With DD-RSH-CAM, we obtain for rhenium on the hafnium site (ReHf) in hafnium zirconium oxide (HfZrO$_{4}$) (P2$_{1}$, #4) (chemically ordered alloy) a d$_{min}$(Re–O), q = +3 of 1.73 angstrom, a displacement of Re from the lattice site in charge state +3 of 0.07 angstrom, a d$_{min}$(Re–O), q = +2 of 1.81 angstrom, a displacement of Re from the lattice site in charge state +2 of 0.04 angstrom, a d$_{min}$(Re–O), q = +1 of 1.94 angstrom and a displacement of Re from the lattice site in charge state +1 of 0.05 angstrom.

With DFT (PBEsol), we obtain for Ti substituting for Al at the coincidence interface of RuAl(110) with Ti-terminated TiN(111) (1 solute per 1.64 nm², 13:21 surface unit cell match, twist angle 11.3°, TiN strain 1.7% and -1.2%) (remark: not checked against measurements; an idealized interface, with no sites tried inside the TiN) a lowest segregation energy, referenced to a substitutional site in bulk RuAl (negative values favour segregation) of 0.02 eV.

With r2SCAN meta-GGA, we obtain for C on N's site next to Ti on Al's site in wurtzite AlN (P63mc) (charge 0, C3v symmetry, atom: the defect's C, with 1 Ti and 3 Al as neighbours) an ω$_{E}$ (stiffest axis, all other atoms clamped) of 765 1/cm, an Einstein wavenumber along the intermediate principal axis (all other atoms fixed) of 704 1/cm and a single-atom vibrational frequency in the softest direction with all other atoms frozen of 703 1/cm.

With r2SCAN on r2SCAN+rVV10 geometries, we obtain for a free-standing (111) film of 6 cation layers cut from monoclinic (P21/c) HfO2 (bare, doped with 2 Al for Hf and 1 O vacancy per 49 Å² cell, dopants in the second cation layer) (remark: not checked against measurements) an energy of solution with corundum consumed and monoclinic HfO$_{2}$ released of 1.065 eV per Al and a change in E$_{vac}$(dopant side) − E$_{vac}$(far side) due to doping of -0.18 eV.

Calculations on an O vacancy with added H near the interface of SiO$_{2}$ on the polar faces of 4H-SiC (3.1 Å into the amorphous SiO$_{2}$ from interface 1, the Si face (0001) of 4H-SiC against SiO$_{2}$) with r2SCAN meta-GGA (remark: one site in one model; one charge is only metastable; its rebonding leaves an atom further out short of a bond; the same calculation in HSE06 missed its lab check) yield a (0/-1) charge transition level above the VBM of 4H-SiC of 2.77 eV.

Calculations on the band of the Ge-H stretch of GeH bonded to Ge and two Si (one mode per cell) at the reacting site before the step O-H* + MoO2Cl2 → O-MoO2Cl* + HCl on Si$_{0.5}$Ge$_{0.5}$(100) with every dimer's Si capped by OH and its Ge by H, the OH groups on alternate sides of the row (lateral cell size 1.2 nm²) with rev-vdW-DF2 (remark: one random arrangement of the alloy) yield an average bond length for the stretching mode of 1.559 angstrom.

With transition-state theory on r2SCAN+rVV10, we obtain for the reaction Si-N + CH3OH → Si-OCH3 + H-N of one molecule with one Si-N bond in a-SiOCN (11 at.% H, Si$_{40}$O$_{40}$N$_{18}$C$_{10}$H$_{14}$ supercell) (for one typical Si–N bond of length 1.72 Å, Si bound to 2 O and 2 N, departing N bound to 3 Si, Si–N–Si angles of 122° and 127° to this bond) (remark: not checked against measurements; the glass is a bond-switching model; other bonds change too; the attacked bond doesn't fully break; no tunnelling or back reaction) a lg A at 900 °C (prefactor A in s⁻¹, incl. ZPVE contribution) of 12.7.

With HISS + one-dimensional multiphonon theory with HSE06 coupling, we obtain for a gallium self-interstitial (Ga$_\text{i}$) in zinc-blende GaP (F$\bar{4}$3m, #216) (total spin moment of 0 μB in the +1 charge state and 1 μB in the 0 charge state) (remark: one charge is never the lowest (negative U); one vibration describes it poorly; from an extrapolated curve; other routes probably dominate; such values missed their lab check badly, and real capture can be far faster) a σ$_{n}$(T = 300 K) for direct multiphonon capture of an electron at a defect of charge +1 of 3.3e-17 cm².

With r2SCAN meta-GGA, we obtain for Cu substituting for Si at the coincidence interface of tetragonal MoSi$_{2}$(110) with Si-terminated 3C-SiC(111) (1 solute per 0.71 nm², 4:9 surface unit cell match, twist angle 0.1°, SiC strain -2% and -2.3%) (remark: not checked against measurements; an idealized interface, with no sites tried inside the SiC) a lowest segregation energy, referenced to a substitutional site in bulk MoSi$_{2}$ (negative values favour segregation) of -0.23 eV.

With G0W0@ωB97X-D3(BJ)//ωB97X-D3(BJ), we obtain for gaseous TiCp(NMe2)3 (name: (cyclopentadienyl)tris(dimethylamido)titanium) (remark: not checked against measurements) an E$_{B}$ of occupied level 19 (numbered from the HOMO, degenerate levels grouped) of 26.6 eV, an E$_{B}$ of occupied level 20 (numbered from the HOMO, degenerate levels grouped) of 26.7 eV and an E$_{B}$ of occupied level 21 (numbered from the HOMO, degenerate levels grouped) of 26.9 eV.

Calculations on the reaction Rh(acac)(CO)2* → Rh(CH3C(O)CHC(CH2)O)(CO)2* + H* on Rh(211) precovered with 1.7 acac per nm² (1.78 nm² cell, acac: acetylacetonate) with r2SCAN+rVV10//rev-vdW-DF2 (remark: the same calculation in rev-vdW-DF2 missed its lab check on clean surfaces' barriers; the slab's lower magnetic state isn't used) yield a transition-state energy relative to the adsorbed reactant of 0.90 eV.

With r2SCAN meta-GGA, we obtain for an O atom (bonded to 4 In; 2.81 Å from the defect) at an O vacancy (charge +2; the missing O was bonded to 4 In; nearest metals In at 1.8 Å, In at 2.3 Å, In at 2.5 Å, In at 2.8 Å and Ga at 3.5 Å) in amorphous In-Ga mixed oxide with a molar In-to-Ga ratio of 2:1 (remark: such values missed their lab check; a learned potential made the glass; includes a lasting rearrangement of the glass) a ¹⁷O QCC (C_Q) of 4.27 MHz and an asymmetry parameter η of the electric field gradient tensor of 0.70.

With LAK ΔSCF on r2SCAN geometries, we obtain for an In atom (with a share of the trapped electrons; neighbours O at 2.14, 2.18, 2.21 and 2.33 Å; nearest metal In at 2.94 Å; 1.91 Å from the defect) at an O vacancy (charge 0; the missing O was bonded to 2 In and 1 Zn; nearest metals In at 1.5 Å, In at 1.9 Å, Zn at 2.1 Å, Zn at 3.6 Å and In at 3.6 Å) in amorphous In-Zn mixed oxide with a molar In-to-Zn ratio of 2:1 (remark: not checked against measurements; a learned potential made the glass; includes a lasting rearrangement of the glass) an In 3d core-level binding energy shift relative to the In average in the defect-free film of -0.49 eV.

Calculations on the band of the skeletal bend at CH bonded to two C (mixed with the C-C stretch of CH bonded to two C; 2 modes per cell) at the reacting site after the step Si-H* + SiPh(OMe)3 → Si-SiPh(OMe)2* + MeOH on H-terminated Si(100)-(2×1) (one H per dimer atom) (lateral cell size 1.2 nm²) with DFT (PBEsol) (remark: not checked against measurements; the product may have lower forms; rough, from few k-points) yield a per-cell infrared absorption intensity summed over x and y in the surface plane of 4.2 km/mol.

Calculations on a C atom (bonded to O and 2 C, and to Pt of the surface; C-O 1.36 Å, C-C 1.49 to 1.53 Å, C-surface Pt 2.11 Å) of intact adsorbed hexafluoroacetylacetone (enol) on bare (111)-oriented platinum surface (θ = 0.94 nm⁻²) with RPBE ΔSCF on r2SCAN+rVV10 geometries (remark: not checked against measurements) yield a core-level C 1s binding-energy shift (relative to C bonded to O and 2 C in gaseous Hhfac, 1.23, 1.43 and 1.54 Å from its heavy neighbours, after adding the adsorbate-free surface's work function) of -3.05 eV.

With r2SCAN+rVV10, we obtain for a C atom (bonded to 2 H, N and C; one of 8 alike) of intact adsorbed Hf(NEt2)4 on amorphous Al2O3 with 7.2 OH per nm² (coverage 0.45 per nm²) (remark: one small patch, and a learned potential made the glass; the surface is metastable, as it has a lower form; at best metastable, as a reacted form is lower) an internuclear distance of the carbon-hydrogen bond of 1.10 angstrom, an internuclear distance of the carbon-nitrogen bond of 1.46 angstrom, a d_C-C of 1.52 angstrom and a perpendicular height above the outermost heavy atom of the adsorbate-free substrate of 2.5 angstrom.

Calculations on a surface O atom (bonded to Hf, and to Hf of the adsorbate; 0.3 Å below the adsorbate-free surface's top heavy atom) beside the adsorbed product of the step O-H* + O-HfCl3* → (O)2HfCl2* + HCl (earlier: HfCl4 binds at O-H and loses Cl as HCl) on non-crystalline HfO$_{2}$ carrying 6.7 OH per nm² of surface (θ = 0.84 nm⁻²) with HSE06 ΔSCF on r2SCAN+rVV10 geometries (remark: its lab check passed, but had no case like this; one small patch, and a learned potential made the glass; the product may have lower forms) yield an O 1s binding energy (referenced to the vacuum level of the adsorbate-free surface, calibrated to one measured line) of 534.12 eV and an O 1s binding energy shift relative to the substrate peak of -0.23 eV.

Calculations on the silicon-hydrogen pair (Si$_\text{As}$–H$_\text{i}$) in cubic BAs (F$\bar{4}$3m, #216) (charge 0, Cs symmetry, local vibrational mode: the 3rd highest of 9) with r2SCAN meta-GGA yield a greater of the fractional contributions to the mode kinetic energy from the 2 B neighbours 1.98 Å away from the Si of the defect of 0.39, a fraction of the mode's kinetic energy on a B atom 1.98 Å from the defect's Si atom (smaller fraction of 2 such atoms) of 0.36 and a mode kinetic energy fraction on the defect Si of 0.20.

With rev-vdW-DF2, we obtain for the elementary step Si$_{3}$H$_{8}$(ads) → SiH$_{3}$SiHSiH$_{3}$(ads) + H(ads) on CO-precovered (5.7 nm⁻²) δ-Ni$_{2}$Si(100) with Ni termination, indexed in the b < a < c setting (simulation cell of 1.05 nm² in the surface plane) (remark: not checked against measurements; the layer rearranges into a higher form than its reference, and a lower one may exist; it may split as it lands; an adsorbate has partly split) a reaction energy with each species adsorbed separately of -0.54 eV.

Calculations on Fe_3/TiO$_{2}$(110) (rutile, clean surface) (putative global minimum, unreacted with the surface) with DFT (PBEsol) (remark: the same calculation in r2SCAN+rVV10 missed its lab check; depends on the slab's thickness) yield a binding energy per atom relative to isolated adatoms (positive = bound) of 0.33 eV, a dissociation energy for loss of one atom as an isolated adatom of 0.88 eV, an E/atom above the bulk metal of 1.97 eV and an E$_{b}$ = (E$_{slab}$ + n E$_{atom}$ − E$_{cluster}$/slab)/n of 3.69 eV.

Calculations on F⁻ attack with NH$_{4}$⁺ on the Ge-Ge bond of GeH(GeH$_{3}$)$_{2}$-GeH$_{3}$ in aqueous solution (germanium cluster model) (direct reaction with 1 M pre-associated etchant without forming an adduct, 3 extra explicit solvent waters) with PBE0-D3(BJ)/SMD//B3LYP-D4 (remark: this method missed its lab check; no saddle was found, so a constrained structure stands in for it; in ωB97M-V/SMD it lies below a neighboring minimum, so is no barrier from that side) yield a Gibbs free energy of the first transition state (Ge-F bond formation and Ge-Ge bond cleavage) relative to the separated reactants at 25 °C of 149.9 kJ/mol.

With r2SCAN+rVV10, we obtain for a free-standing ZrO$_{2}$ slab (parent phase: polar orthorhombic Pca21, orientation: (101), cation layers: 8) (polar c axis, 1×2 supercell, 3 F⁻ adsorbed on the positive surface and as many O replaced by F on the negative surface per 74 Å² cell) (remark: the same calculation in HSE06 missed its lab check; the k-mesh can miss a band edge) a bulk-based ionization potential (IP) of the negative polar face of 7.33 eV.

With G0W0@ωB97X-D3(BJ)//ωB97X-D3(BJ), we obtain for gaseous SeMe(SiH3) (name: methyl(silyl)selenium) an E$_{B}$ of occupied level 7 (numbered from the HOMO, degenerate levels grouped) of 17.7 eV.

With HSE06 on r2SCAN geometries, we obtain for an In atom (bonded to 6 O; 3.93 Å from the defect) at an O vacancy holding one H (charge -1; as H on metal; the missing O was bonded to 2 In, 1 Ga and 1 Zn; nearest metals In at 1.7 Å, Zn at 2.2 Å, Ga at 2.3 Å, In at 3.1 Å and Ga at 3.4 Å) in amorphous In-Ga-Zn-O (In:Ga:Zn = 2:3:1) (remark: such values missed their lab check, which had only other elements; a learned potential made the glass; it may ionize in a larger cell; metals trap two of the electrons, and in HSE06 such forms are almost never as stable as charge +1) a nuclear quadrupole interaction constant C_Q(¹¹⁵In) of 175 MHz.

With B2GP-PLYP-D3(BJ)//ωB97X-D3(BJ), we obtain for the gas-phase dissociative electron attachment e⁻ + NbCl5(NCMe) → NbCl4(NCMe)⁻ (rearranged) + Cl (NCMe: acetonitrile) (remark: not checked against measurements; a ground state's spin is unsure) a reaction threshold energy from thermochemistry at 0 K of 0.45 eV.

Calculations on the reaction OH* → O* + H* (ligand's decomposition on a metal; following H2O → OH* + H) on bare Ta(110) facet (1.23 nm² slab cell) with rev-vdW-DF2//r2SCAN+rVV10 (remark: not checked against measurements) yield an activation barrier of 0.69 eV and a reverse activation barrier E$_{a}$(rev) of 2.18 eV.

With ωB97M-V//ωB97X-D3(BJ), we obtain for the gas-phase reaction IrF$_{5}$I + HI → IrF$_{4}$I$_{2}$ + HF an Eckart transmission coefficient for the highest-energy transition state at 100 °C of 1, an Eckart transmission coefficient for the highest-energy transition state at 200 °C of 1, an Eckart transmission coefficient for the highest-energy transition state at 300 °C of 1 and an Eckart transmission coefficient for the highest-energy transition state at 400 °C of 1.

Calculations on an In atom (neighbours O at 2.13, 2.14, 2.14, 2.23 and 2.27 Å; nearest metal Ga at 3.02 Å; 2.33 Å from the defect) at an O vacancy (charge +2; the missing O was bonded to 2 In and 1 Ga; nearest metals In at 2.3 Å, Ga at 2.6 Å, In at 2.8 Å, Zn at 3.0 Å and In at 3.8 Å) in amorphous In-Ga-Zn-O (In:Ga:Zn = 4:1:1) with LAK on r2SCAN geometries (remark: such values missed their lab check, which had only other elements; a learned potential made the glass) yield a nuclear quadrupole interaction constant C_Q(¹¹⁵In) of 302 MHz and an asymmetry parameter η of the electric field gradient tensor of 0.32.

Calculations on an ordered monolayer of the phosphonic acid C8H19O3P (R-PO(OH)2 → RPO3* + H2, R = octyl) on bare RuAl(110) surface (coverage 3.99 molecules nm⁻², 1 per surface cell) with r2SCAN+rVV10 on rev-vdW-DF2 geometries (remark: this kind of calculation missed its lab check; r2SCAN+rVV10's magnetism here may be an artefact; such changes were mostly too negative) yield a coating-induced work function change of -1.32 eV.

Calculations on (Ca, Ti) co-doped layered hexagonal AlN with 8.33% Ca and 8.33% Ti on the cation sites, layers held flat (film constrained in plane to the (0001) net of the wurtzite phase, equibiaxial strain +3%, alloy modeled by one Al$_{40}$Ca$_{4}$Ti$_{4}$N$_{48}$ SQS) with r2SCAN meta-GGA (remark: not checked against measurements) yield a lattice parameter a of 3.279 angstrom and a cell parameter c of 4.341 angstrom.

Calculations on *CH$_{3}$CH$_{2}$OH → *CH$_{3}$CHOH + *H on N(CH$_{3}$)$_{2}$*-precovered Mo(110), 4.5 N(CH$_{3}$)$_{2}$* nm⁻² (simulation cell of 1.12 nm² in the surface plane) with optB88-vdW//rev-vdW-DF2 (remark: the same calculation in rev-vdW-DF2 missed its lab check on clean surfaces' barriers; the layer rearranges into a higher form than its reference, and a lower one may exist) yield a transition-state energy relative to the adsorbed reactant of 0.88 eV, a transition-state energy relative to the separately adsorbed products of 1.00 eV and an E$_{TS}$ relative to the gas-phase reactant of 0.42 eV.

With ωB97M-V/SMD//B3LYP-D4, we obtain for Sn–O bond cleavage in Sn(OH)$_{2}$F-OSn(OH)$_{3}$ (a cluster model of SnO$_{2}$) by OH⁻ in aqueous solution (3 extra explicit H2O, [etchant] = 1 M, hydrolysis pathway) (remark: this method missed its lab check; the metal has fewer neighbors than in many solids, so may react far more easily than its film; the metal may hold too few waters; ωB97M-V's barriers on metals are below measured ones; forms with a further bridge, which can be much lower, were left out) a continuum solvation correction ΔΔG_solv to the free-energy barrier at 25 °C of 8.4 kJ/mol, a ZPE correction to the activation free energy at 25 °C of -0.1 kJ/mol, a thermal contribution to the activation enthalpy (excluding zero-point energy) at 25 °C of -2.1 kJ/mol and an entropic component of the activation free energy (−TΔS, 25 °C) of 3.8 kJ/mol.